Simulation summary

Task: estimate the r²SCAN+DMFT at 600 K with a fixed double counting, paramagnetic, with an assumed rate for phonons result for Fe3Ni13 [Im-3m] (remark: sensitive to the assumed scattering).
Answer: DFT+DMFT thermopower S(600 K) 31.3 μV K⁻¹

Q: What does r²SCAN+DMFT at 600 K with a fixed double counting, paramagnetic, with an assumed rate for phonons give for TiFeNi6 [P4/mmm] (remark: sensitive to the assumed scattering)?
A: The DFT+DMFT thermopower S(600 K) is 38.5 μV K⁻¹.

Task: estimate the r²SCAN+DMFT at 600 K with a fixed double counting, paramagnetic, with an assumed rate for phonons result for ScFeC2 [P4/nmm] (remark: with mostly assumed scattering).
Answer: DFT+DMFT thermopower S(600 K) 20.2 μV K⁻¹

Task: estimate the PBEsol+DMFT at 600 K, paramagnetic, with an assumed rate for phonons result for Sr4Cu3Mn2O4Se4 [Ibam] (remark: sensitive to the assumed scattering).
Answer: DFT+DMFT thermopower S(600 K) 32.9 μV K⁻¹